DFT-r2SCAN gives Zr migration by the vacancy mechanism in Ta2N in P-31m (on Ta's site, paired with a vacancy of Ta, rich limits set by the pure elements or spontaneous vacancies, ignoring other compounds) (remark: this method missed its lab check; diffusion in real samples may be far faster) a Q with thermal equilibrium vacancies (Ta-rich limit) of 6.17 eV and a Q with thermal equilibrium vacancies (N-rich limit) of 4.63 eV.